isolated neutral Cd–Pt atom pair, lowest-lying state found, classical elastic scattering, repulsive part of the interaction, vs. relative kinetic energy
functional: scalar-relativistic CCSD(T)
remark: not checked against measurements; less sure, as one determinant describes the pair poorly
momentum-transport cross section for collisions at 100 eV: 5.59 Å²
momentum-transport cross section for collisions at 300 eV: 3.66 Å²

isolated neutral Co–Au atom pair, lowest-lying state found, classical elastic scattering, repulsive part of the interaction, vs. relative kinetic energy
functional: scalar-relativistic LDA
remark: not checked against measurements
momentum-transport cross section for collisions at 100 eV: 4.33 Å²
momentum-transport cross section for collisions at 300 eV: 2.79 Å²
momentum-transport cross section for collisions at 1000 eV: 1.61 Å²
momentum-transport cross section for collisions at 3000 eV: 0.903 Å²

isolated neutral Si–Sr atom pair, lowest-lying state found, classical elastic scattering, repulsive part of the interaction, vs. relative kinetic energy
functional: scalar-relativistic MP2
remark: not checked against measurements
momentum-transport cross section for collisions at 100 eV: 3.99 Å²
momentum-transport cross section for collisions at 300 eV: 2.26 Å²
momentum-transport cross section for collisions at 1000 eV: 1.07 Å²
momentum-transport cross section for collisions at 3000 eV: 0.498 Å²

isolated neutral Xe–Ba atom pair, lowest-lying state found, classical elastic scattering, repulsive part of the interaction, vs. relative kinetic energy
functional: scalar-relativistic r²SCAN
remark: not checked against measurements
momentum-transport cross section for collisions at 100 eV: 7.07 Å²
momentum-transport cross section for collisions at 300 eV: 4.18 Å²
momentum-transport cross section for collisions at 1000 eV: 2.21 Å²
momentum-transport cross section for collisions at 3000 eV: 1.16 Å²